Within r²SCAN+rVV10, the etch step *Ti + *Cl → TiCl(g) (the Ti is an adatom, and takes Cl from the terrace) on Ti(0001) + 0.8 Cl nm⁻² (terrace) (surface area of 1.19 nm² per cell) (remark: not checked against measurements; r2SCAN+rVV10's magnetism here may be an artefact; the saddle may be that of another motion) is found to have an activation barrier of 0.22 eV and a backward barrier from the adsorbed product state of 0.18 eV.